We ran ωB97X-D3(BJ) on the gas-phase formation of Nb(CH<sub>3</sub>)F<sub>4</sub> and Al(CH<sub>3</sub>)<sub>2</sub>F from NbF<sub>5</sub> and Al(CH<sub>3</sub>)<sub>3</sub> via ligand exchange and found that its r_Nb–C (new bond in product 1) is 2.12 Å, its Mayer bond order (MBO) of the newly formed Nb–C bond in the first product is 1.11, its Hirshfeld charge of Nb in the first product is 1.06 e, its d(Al–F) of the new bond in the second product is 1.67 Å, its Al-F Mayer BO (bond formed, product 2) is 1.06 and its Hirshfeld atomic charge of Al in the second reaction product is 0.65 e.
We ran ωB97X-D3(BJ) on gaseous Nb(vinyl)F4⁻ (doublet, anion of: tetrafluoro(vinyl)niobium) and found that its Nb–C distance (center to ligand) is 2.149 Å, its min. Nb-F distance (centre to ligand) is 1.902 Å, its longest centre–ligand distance r<sub>max</sub>(Nb–F) is 1.991 Å, its smallest carbon–niobium–fluorine angle is 91 °, its largest C–Nb–F bond angle is 112 ° and its smallest F–Nb–F valence angle is 88 °.
We ran PBE0-D3(BJ) on gaseous NbEtCl4 and found that its d(Nb-C), centre to ligand is 2.154 Å, its shortest Nb-Cl bond in the coordination sphere of the central atom is 2.261 Å, its maximum centre–ligand Nb–Cl bond distance is 2.314 Å, its intrinsic atomic orbital charge on the central Nb is 1.31 e and its Bader charge of the central Nb atom is 2.32 e.